DFT-r2SCAN predicts that BaSr2TiAl2O9 (P-3m1) has an enthalpy of mixing ΔH_mix from the P-3m1 end members Sr3TiAl2O9 and Ba3TiAl2O9 of 8.247 meV/atom.